Formula, Space group, Functional, Result
orthorhombic YAlTiO5, Pbam, DFT-r2SCAN, effective mass of the electron polaron 4.3 m_e
orthorhombic BaY2ZnO5, Pnma, DFT-r2SCAN, effective mass of the electron polaron 2.4 m_e; hole polaron effective mass 2.9 m_e
rhombohedral MgNiO3, R-3, r²SCAN+U, effective mass of the electron polaron 9.1 m_e; hole polaron effective mass 7.2 m_e
tetragonal La2Hf2O5Te2, I4/mmm, r²SCAN+rVV10 and r²SCAN, effective mass of the electron polaron 0.76 m_e
monoclinic InB5O8(OH)2, C2, DFT-r2SCAN, effective mass of the electron polaron 3.1 m_e
orthorhombic HIO3, P212121, r²SCAN+rVV10 and r²SCAN, effective mass of the electron polaron 3.3 m_e; hole polaron effective mass 6.8 m_e
trigonal ScTiSbO6, P-31c, DFT-r2SCAN, effective mass of the electron polaron 3.9 m_e
tetragonal Pr2O2Te, I4/mmm, DFT-r2SCAN, effective mass of the electron polaron 7.0 m_e
SrSnWO6, P-31c, DFT-r2SCAN, effective mass of the electron polaron 2.2 m_e
monoclinic CaP4, P21/c, DFT-r2SCAN, effective mass of the electron polaron 1.0 m_e
CH3LiO3, Pna21, r²SCAN+rVV10 and r²SCAN, effective mass of the electron polaron 16 m_e
orthorhombic Sr2CaMoN4, Pmn21, DFT-r2SCAN, effective mass of the electron polaron 3.7 m_e
trigonal CaPdSeO6, P312, DFT-r2SCAN, effective mass of the electron polaron 7.1 m_e; hole polaron effective mass 13 m_e
orthorhombic Y3O2F5, Pnma, DFT-r2SCAN, effective mass of the electron polaron 1.7 m_e
orthorhombic perovskite NdScO3, -, DFT-r2SCAN, effective mass of the electron polaron 4.9 m_e
Ruddlesden-Popper Sr2ZrO4, I4/mmm, DFT-r2SCAN, effective mass of the electron polaron 2.3 m_e
Pb2Fe(CN)6, P-3, r²SCAN+rVV10 and r²SCAN, effective mass of the electron polaron 7.7 m_e
orthorhombic Cs5SiP3, Pnma, r²SCAN+rVV10 and r²SCAN, effective mass of the electron polaron 3.3 m_e
tetragonal Ba3Sc2O5F2, I4/mmm, DFT-r2SCAN, effective mass of the electron polaron 1.3 m_e
monoclinic V2O5, P21/c, r²SCAN+rVV10 and r²SCAN, effective mass of the electron polaron 1.6 m_e
orthorhombic Sr3GeSe4, Pmm2, r²SCAN+rVV10 and r²SCAN, effective mass of the electron polaron 1.4 m_e
orthorhombic ordered Zr0.5Ti0.5O2, P21212, DFT-r2SCAN, effective mass of the electron polaron 22 m_e
RhVO4, Cmcm, DFT-r2SCAN, effective mass of the electron polaron 2.0 m_e; hole polaron effective mass 2.2 m_e
triclinic Ag2CuAsO4, P1, DFT-r2SCAN, effective mass of the electron polaron 1.5 m_e